| Formula | Symmetry | System | Functional | Result |
|---|---|---|---|---|
| WRh2MnO8 | Cmmm, no. 65 | -3.6% equibiaxial strain in (100) | r2SCAN meta-GGA | distance from tungsten to the furthest atom in its first coordination sphere 1.928 angstrom; out-of-plane strain normal to (100) 1.705 % |
| WPt2Co | Cmcm | - | DFT (PBEsol) | distance from tungsten to the furthest atom in its first coordination sphere 2.805 angstrom |
| CoMoWTi | Imm2, no. 44 | - | DFT (PBEsol) | distance from tungsten to the furthest atom in its first coordination sphere 3.130 angstrom |
| orthorhombic WO3 | Pbcn, no. 60 | +1.2% strain applied along the [001] axis | HSE06 hybrid DFT | distance from tungsten to the furthest atom in its first coordination sphere 2.170 angstrom |